{"compound": "SrPbSn2", "space_group": "R-3m", "method": "r²SCAN", "B0 [GPa]": 36}